{"formula": "bare C54 TiSi2(001) surface", "case": "tricarbonyl(cycloheptatriene)molybdenum adsorbed, supercell area of 1.57 nm²", "xc": "transition-state theory on rev-vdW-DF2//r2SCAN+rVV10", "remark": "not checked against measurements; a lower, reacted state exists; includes a rearrangement of the surface; the adsorbed molecule has a nearly broken bond; the slab has a lower form", "Arrhenius activation energy of molecular desorption (250 °C) [eV]": 2.97, "log10 of the rate constant of molecular desorption in s⁻¹ (150 °C)": -15.3, "log10 of the rate constant of molecular desorption in s⁻¹ (250 °C)": -8.5, "log10 of the rate constant of molecular desorption in s⁻¹ (350 °C)": -4.0, "log10 of the rate constant of molecular desorption in s⁻¹ (450 °C)": -0.7}
{"formula": "pristine Ru(0001)", "case": "MoCl5 adsorbed on a full inhibitor layer of ethanol (bound by EtOH → C2H5O* + ½ H2; 5.7 per nm²), supercell area of 1.57 nm²", "xc": "transition-state theory on r2SCAN+rVV10", "remark": "not checked against measurements; it binds more strongly between the inhibitors; the adsorbed precursor is ionized, so this holds only at about one per cell; with estimated vibrations", "Arrhenius activation energy of molecular desorption (400 °C) [eV]": 1.61, "log10 of the prefactor of molecular desorption in s⁻¹ (400 °C)": 16.8, "log10 of the rate constant of molecular desorption in s⁻¹ (250 °C)": 1.3, "log10 of the rate constant of molecular desorption in s⁻¹ (400 °C)": 4.8, "log10 of the rate constant of molecular desorption in s⁻¹ (550 °C)": 7.0}
{"formula": "β-Si3N4(0001) with 6.0 OH and 6.0 NH per nm², carrying the product of O-H* + Ru(EtCp)2 → O-Ru(EtCp)* + EtCpH", "case": "H2 adsorbed, supercell area of 1.50 nm²", "xc": "transition-state theory on r2SCAN+rVV10", "remark": "not checked against measurements; includes a rearrangement of the surface; the slab has a lower form", "Arrhenius activation energy of molecular desorption (250 °C) [eV]": 0.35, "log10 of the prefactor of molecular desorption in s⁻¹ (250 °C)": 15.1, "log10 of the rate constant of molecular desorption in s⁻¹ (150 °C)": 10.9, "log10 of the rate constant of molecular desorption in s⁻¹ (250 °C)": 11.8, "log10 of the rate constant of molecular desorption in s⁻¹ (350 °C)": 12.3, "log10 of the rate constant of molecular desorption in s⁻¹ (450 °C)": 12.7}
{"formula": "amorphous Al2O3 surface with an OH density of 7.2 nm⁻²", "case": "trimethylaluminium adsorbed on a full inhibitor layer of bis(dimethylamino)dimethylsilane (bound by SiMe2(NMe2)2 + H* → SiC4H12N* + C2H7N; 1.8 per nm²), less one molecule per cell,, supercell area of 1.11 nm²", "xc": "transition-state theory on HSE06-D3(BJ)//r2SCAN+rVV10", "remark": "not checked against measurements; one patch of a glass that a learned potential made; the slab has a lower form; with estimated vibrations", "Arrhenius activation energy of molecular desorption (250 °C) [eV]": 1.80, "log10 of the rate constant of molecular desorption in s⁻¹ (150 °C)": -2.0, "log10 of the rate constant of molecular desorption in s⁻¹ (250 °C)": 2.1, "log10 of the rate constant of molecular desorption in s⁻¹ (350 °C)": 4.9}